With r2SCAN on a learned potential's paths, we obtain for zinc vacancy diffusion in monoclinic WZnO<sub>4</sub> (P2/c) (ion charge: 2, path: the easiest that leads in all three directions) a migration energy for three-dimensional diffusion of 2.02 eV.
With r2SCAN on a learned potential's paths, we obtain for O migration by the vacancy mechanism in HfZrO4 (P-1) (charge: -2, path: the easiest that leads in all three directions) a migration energy for three-dimensional diffusion of 1.06 eV.
Calculations on palladium interstitial migration in orthorhombic Pd<sub>2</sub>YSi (Pnma) (path: the easiest that leads in all three directions) with r2SCAN on a learned potential's paths yield a migration energy for three-dimensional diffusion of 1.08 eV.
Calculations on oxygen vacancy diffusion in AlScO<sub>3</sub> perovskite (Pnma) (ion charge: -2, path: the easiest that leads in all three directions) with r2SCAN on a learned potential's paths yield a migration energy for three-dimensional diffusion of 0.91 eV.